Compound	Symmetry	Case	Theory	Drude plasma frequency [eV]
Ga2NbS2	R3m	wavelength: 633, thickness: 10	r2SCAN, from the optical spectrum	4.88
intermetallic Mg2PdIn2	#123	-	r2SCAN+rVV10, from the optical spectrum	6.53
Lu2B2N	#166	-	r2SCAN, from the optical spectrum	3.87
yttrium nickel aluminum germanide (YNiAl4Ge2)	#166	wavelength: 633, thickness: 10	r2SCAN, from the optical spectrum	3.47
Ti2O3F	P4/mmm	-	r2SCAN+rVV10, from the optical spectrum	4.06
intermetallic Ti3Pd8In5	#221	-	r2SCAN, from the optical spectrum	4.06
tantalum vanadium phosphide (TaVP)	#62	-	r2SCAN, from the optical spectrum	4.35
CaMgSn2	P4/mmm	wavelength: 633, thickness: 10	PBEsol, from the optical spectrum	6.55
scandium mercury carbide (Sc3HgC)	#221	-	r2SCAN, from the optical spectrum	2.51
intermetallic SrIn2	#194	-	r2SCAN+rVV10, from the optical spectrum	1.70
PdO2	P42/mnm	-	r2SCAN, from the optical spectrum	3.09
scandium boride (Sc2B)	#166	wavelength: 633, thickness: 10	PBEsol, from the optical spectrum	3.36